CsPbIBr2 in Cmc2_1, orthorhombic by GGA-PBEsol → E_form -1.34 eV/atom
Rh2CuAl4 in R-3m, rhombohedral by r²SCAN → electronic density of states near the Fermi level (within about 0.2 eV) 0.265 states/eV per atom